DFT results

1. bare TiN(100), reaction RuO4 → RuO3* + O* at a full inhibitor layer of methanesulfonic acid (bound by MeSO3H → CH3SO3* + ½ H2; 5.6 per nm²), 1.78 nm² cell: optB88-vdW//r2SCAN+rVV10 (remark: not checked against measurements; from a constrained structure, not a true saddle; its electronic state is in doubt) ETS relative to the separated reactants 3.56 eV, shift of the transition-state energy by the inhibitor, inhibited less uninhibited surface, each at its best site 9.63 eV
2. amorphous HfO2 with 6.7 OH per nm², carrying the product of O-H* + WF6 → O-WF5* + HF, reaction WF5* + H2 → WHF4* + HF, 1.19 nm² cell: HSE06-D3(BJ)//r2SCAN+rVV10 (remark: not checked against measurements; one patch of a glass that a learned potential made; the precursor's own reaction is doubtful) activation barrier from the adsorbed state 1.69 eV, ETS relative to the separated reactants 1.54 eV, final-state energy with products adsorbed, relative to reactants at infinite separation 0.33 eV, ΔE, separated reactants → separated products 0.64 eV, energy of desorption of the volatile product 0.31 eV
3. bare tungsten(110), reaction [C6H5N]H* + MoO2(acac)2 → [C6H5N]MoO2(acac)* + Hacac (MoO2(acac)2 = bis(acetylacetonato)dioxomolybdenum) at a full inhibitor layer of aniline (bound by aniline → C6H6N* + ½ H2; 2.7 per nm²), 1.48 nm² cell, gas at 10 Pa: transition-state theory on r2SCAN+rVV10 (remark: not checked against measurements; from a constrained structure, not a true saddle; with estimated vibrations) base-10 logarithm of the per-site net rate in s⁻¹ at 150 °C, assuming no competing reactions -7.2, base-10 logarithm of the per-site net rate in s⁻¹ at 250 °C, assuming no competing reactions -3.4, base-10 logarithm of the per-site net rate in s⁻¹ at 350 °C, assuming no competing reactions -0.7
4. dried non-crystalline SiO2 featuring exposed, strained Si sites and free OH groups at an areal density of 1.4 nm⁻², reaction O-H* + Hf(MeCp)2Me(OMe) → O-Hf(MeCp)2Me* + MeOH (Hf(MeCp)2Me(OMe) = methoxo(methyl)bis(methylcyclopentadienyl)hafnium), 1.45 nm² cell: HSE06-D3(BJ)//r2SCAN+rVV10 (remark: not checked against measurements; one patch of a glass that a learned potential made; the slab has a lower form) ΔE, separated reactants → separated products -1.12 eV
5. bare copper(111), tetraisopropoxohafnium adsorbed on a full inhibitor layer of acetic acid (bound by AcOH → C2H3O2* + ½ H2; 6.7 per nm²), 1.48 nm² cell: transition-state theory on optB88-vdW//r2SCAN+rVV10 (remark: not checked against measurements; with estimated vibrations) Arrhenius activation energy for molecular desorption (250 °C) 0.96 eV, log10 of the molecular desorption rate constant in s⁻¹ at 150 °C 8.4, log10 of the molecular desorption rate constant in s⁻¹ at 250 °C 10.6, log10 of the molecular desorption rate constant in s⁻¹ at 350 °C 12.1
6. bare Ru(0001), bis(ethylcyclopentadienyl)ruthenium adsorbed on a full inhibitor layer of butylsilane (bound by SiH3(nBu) → SiC4H10* + H2; 6.3 per nm²), less one molecule per cell,, 1.57 nm² cell: optB88-vdW//r2SCAN+rVV10 (remark: not checked against measurements; the reference layer relaxed to a lower form) adsorption energy for molecular (undissociated) adsorption, negative if favourable -0.87 eV
7. Si(100)-(2×1), with one H on each dimer atom, carrying the product of Ru(dmbd)(CO)3 → Ru(dmbd)(CO)2* + CO, reaction Ru(dmbd)(CO)2* + H2 → Ru(dmbd)(CO)(H2)* + CO, 1.18 nm² cell: r2SCAN+rVV10 (remark: other bonds change too) length of the new Ru-H bond in the product 1.82 Å
8. native oxide of molybdenum, modeled as amorphous MoO3 with 4.1 OH per nm², reaction O-[C6H11]* + Hf(NMe2)4 → O-Hf(NMe2)3* + [C6H11]NMe2 (Hf(NMe2)4 = tetrakis(dimethylamido)hafnium) at a full inhibitor layer of 3-hexyne (bound by hexyne + H* → C6H11*; 2.7 per nm²), 1.46 nm² cell, gas at 10 Pa: transition-state theory on rev-vdW-DF2//r2SCAN+rVV10 (remark: not checked against measurements; a higher saddle may lie on the way; a structure isn't fully relaxed; from a constrained structure, not a true saddle; its electronic state is in doubt; one patch of a glass that a learned potential made; other bonds change too; the true top may be higher; with estimated vibrations) log10 γ (γ = reaction probability per collision) at 250 °C 0.0